[r²SCAN+rVV10] C3H9B3Cl9N3Si3 in R3c, rhombohedral: mean electron effective mass = 0.78 m_e
[r2SCAN] Li3Tb2YS6 (lithium terbium yttrium sulfide) in C2/m, monoclinic: mean electron effective mass = 0.48 m_e
[r2SCAN] SrSn(PO4)2 in P-3, trigonal: mean electron effective mass = 0.64 m_e
[r²SCAN+U] NaCaUCl6 (sodium calcium uranium chloride) in P-31c, trigonal: mean electron effective mass = 3.60 m_e
[r²SCAN+rVV10] CsPaAs2 in R-3m: mean electron effective mass = 9.20 m_e
[r2SCAN] Ag2Mo2O7 (silver molybdenum oxide) in C2/m, monoclinic: mean electron effective mass = 2.00 m_e
[r²SCAN+rVV10] defect chalcopyrite CdIn2Te4 in I-4: mean electron effective mass = 0.14 m_e; vs lab value: electron mass 0.15 m_e (approximate, thermoelectric power)
[r²SCAN+rVV10] Ca3InAs3 (calcium indium arsenide) in Pnma, orthorhombic: mean electron effective mass = 0.33 m_e